We ran r2SCAN on ScVMoCrC4 (P3m1) (no spin) and found that its calculated density is 6.21 g/cc, its cohesive energy is 6.31 eV atom⁻¹ and its DOS at the Fermi level is 0.497 per eV per atom.

We ran r²SCAN+rVV10 on Rb<sub>2</sub>Sc<sub>2</sub>SnSe<sub>5</sub> (P2<sub>1</sub>/m) and found that its calculated density is 4.26 g/cc, its energy relative to competing phases is 38 meV atom⁻¹ and its cohesive energy is 4.26 eV atom⁻¹.

We ran PBE on LiSrN<sub>3</sub> (C2/m) and found that its formation energy per atom is -0.36 eV atom⁻¹.

We ran r2SCAN on KFe<sub>4</sub>GeO<sub>8</sub> (P3) and found that its formation energy per atom is -1.68 eV atom⁻¹.

We ran PBE on Li<sub>2</sub>NiF<sub>4</sub> (Imma) and found that its bulk modulus is 60 GPa.

When LaRu2B6 (Immm) is calculated with PBE, the calculated density is 7.23 g/cc, the cohesive energy is 6.56 eV atom⁻¹ and the DOS at the Fermi level is 0.35 per eV per atom.

When CsCoCrSe2 (I-4m2) is calculated with r2SCAN, the magnetic moment per atom is 0.40 μB per atom.

When ScAlSi (Cmcm) (treated as non-magnetic) is calculated with r2SCAN, the bulk modulus is 90 GPa.

We ran r2SCAN on Cs<sub>3</sub>CuO<sub>2</sub> (P4<sub>2</sub>/mnm) and found that its theoretical band gap E<sub>g</sub> is 2.00 eV.

We ran r2SCAN on ordered In<sub>0.75</sub>Ga<sub>0.25</sub>Br (Pmm2) and found that its high-frequency dielectric constant is 7.52.

We ran PBEsol, harmonic on Rb<sub>2</sub>CuRhCl<sub>6</sub> (Fm-3m) and found that its lowest Γ-point optical phonon frequency (PBEsol, negative if imaginary) is 28 cm⁻¹, its highest Γ-point phonon frequency without LO-TO splitting (PBEsol) is 310 cm⁻¹, its lowest cell-doubling zone-boundary phonon frequency from PBEsol (imaginary frequencies given as negative) is 34 cm⁻¹, its most negative imaginary-mode wavenumber calculated with the PBEsol functional (0 if none) is 0 cm⁻¹, its maximum phonon frequency (PBEsol) is 319 cm⁻¹ and its average phonon frequency (PBEsol) is 129 cm⁻¹.

When RbPdPb (F-43m) is calculated with r2SCAN, the theoretical band gap E<sub>g</sub> is 0.00 eV.